Simulation summary

We ran scalar-relativistic r2SCAN on an isolated pair of neutral Ru and W atoms (lowest electronic state found, classical scattering by the repulsive part of the potential, Ru striking W at rest, by laboratory energy) (remark: not checked against measurements) and found that its −(1/N)(dE/dx)_n at E = 155 eV is 332 eV Å², its −(1/N)(dE/dx)_n at E = 465 eV is 683 eV Å², its −(1/N)(dE/dx)_n at E = 1550 eV is 1370 eV Å² and its −(1/N)(dE/dx)_n at E = 4649 eV is 2330 eV Å².
When a free pair of neutral selenium and bromine atoms (lowest electronic state found, classical scattering, repulsive part of the potential, Se projectile on a stationary Br target, lab-frame energy) is calculated with scalar-relativistic r2SCAN (remark: not checked against measurements), the −(1/N)(dE/dx)_n at E = 199 eV is 433 eV Å², the −(1/N)(dE/dx)_n at E = 596 eV is 790 eV Å², the −(1/N)(dE/dx)_n at E = 1988 eV is 1420 eV Å² and the −(1/N)(dE/dx)_n at E = 5965 eV is 2240 eV Å².
When a free pair of neutral neon and bismuth atoms (lowest electronic state found, classical scattering, repulsive part of the potential, Ne projectile on a stationary Bi target, lab-frame energy) is calculated with scalar-relativistic r2SCAN (remark: not checked against measurements), the −(1/N)(dE/dx)_n at E = 110 eV is 67.0 eV Å², the −(1/N)(dE/dx)_n at E = 329 eV is 122 eV Å², the −(1/N)(dE/dx)_n at E = 1097 eV is 207 eV Å² and the −(1/N)(dE/dx)_n at E = 3290 eV is 306 eV Å².
When a free pair of neutral neon and lanthanum atoms (lowest electronic state found, classical scattering, repulsive part of the potential, La projectile on a stationary Ne target, lab-frame energy) is calculated with scalar-relativistic r2SCAN (remark: not checked against measurements), the −(1/N)(dE/dx)_n at E = 788 eV is 609 eV Å², the −(1/N)(dE/dx)_n at E = 2365 eV is 1090 eV Å², the −(1/N)(dE/dx)_n at E = 7883 eV is 1850 eV Å² and the −(1/N)(dE/dx)_n at E = 23650 eV is 2600 eV Å².